DFT results

| formula | space group | system | method | remark | result |
|---|---|---|---|---|---|
| (100) TaFr2OCl5 surface | I4mm | thickness t = 10.6 Å | HSE06 | - | computed band-gap energy 4.0 eV |
| Ti3Fe | Cmcm | neutral Ti vacancy (14-fold site), 24-atom cell, Fe-rich | HSE06 | doubtful: it includes the strain energy of another functional's geometry | formation enthalpy 2.9 eV |
| V3SiC | Pnma | - | HSE06 | doubtful: it includes the strain energy of another functional's geometry | formation energy -0.7 eV per atom |
| magnesium lanthanum iridium germanide MgLa2Ir3Ge4 | C222 | Sb atom occupying a Ge lattice site (site 1 of 3), 1 out of 12 | PBEsol | - | substitutional energy 0.5 eV |
| ZnCd3Se4 | P-43m | neutral Cd-on-Zn antisite, 32-atom cell, from the pure elements | MACE-MPA-0 (machine-learned potential) | - | formation enthalpy 0.2 eV |
| Pd4AuCu intermetallic | P4/mmm | (101) facet, thickness t = 10.7 Å | r2SCAN | - | work function Φ 4.8 eV |
| aluminum titanium oxide Al4Ti3O12 | R-3 | - | MS1 | doubtful: it includes the strain energy of another functional's geometry | formation energy -3.1 eV per atom |
| barium cadmium antimonide Ba2CdSb2 | Cmc2_1 | - | MACE-MPA-0 (machine-learned potential) | - | G_H 12.62 GPa; Young's modulus E in the Hill approximation 32.71 GPa; ν_VRH 0.296; polycrystalline longitudinal sound velocity 2.854 km s⁻¹; isotropic aggregate V_S 1.537 km s⁻¹; Debye temperature from elastic constants 150.4 K |